Calculated properties

AlCl3 (C2/m), -1% uniaxial strain along [010]; PBE+D3(BJ); longest distance from Cl to its first shell of neighbours 2.333 Å; mean transverse strain 0.190 %
rokühnite (H4FeO2Cl2), +1.5% biaxial strain in the (010) plane; PBEsol; longest distance from Cl to its first shell of neighbours 2.137 Å; strain normal to the (010) plane -1.368 %
AuScCl4 (C2/m), at 1.5 GPa; PBE+D3(BJ); longest distance from Cl to its first shell of neighbours 2.619 Å; change in volume -9.470 %
Mg2Cd2P2BrCl (C2), +1.5% uniaxial strain along [010]; PBE; longest distance from Cl to its first shell of neighbours 2.439 Å
CuGaAsCl (Cc), -0.75% uniaxial strain along [010]; PBE; longest distance from Cl to its first shell of neighbours 2.636 Å; mean transverse strain 0.286 %
CsSrCl3 (Cmcm); PBEsol; longest distance from Cl to its first shell of neighbours 2.891 Å
AuTe2Cl (Cmcm), +1% uniaxial strain along [100]; PBE; longest distance from Cl to its first shell of neighbours 3.671 Å; mean transverse strain -0.305 %
PbBiO2Cl (Cmcm), -2% biaxial strain in the (100) plane; PBEsol; longest distance from Cl to its first shell of neighbours 3.593 Å; strain normal to the (100) plane 0.996 %
Li3AgCl3Br (I4mm), -2% uniaxial strain along [110]; PBE (remark: doubtful); longest distance from Cl to its first shell of neighbours 2.985 Å
NaSbBr2Cl2 (Pm), +1% biaxial strain in the (100) plane; PBE+D3(BJ); longest distance from Cl to its first shell of neighbours 2.922 Å; strain normal to the (100) plane -0.933 %
InVP2Cl2 (Pm), -1% biaxial strain in the (100) plane; rev-vdW-DF2; longest distance from Cl to its first shell of neighbours 2.493 Å; strain normal to the (100) plane 1.360 %
Ag2H2PCl (Pm), -1% biaxial strain in the (100) plane; PBE+D3(BJ); longest distance from Cl to its first shell of neighbours 1.414 Å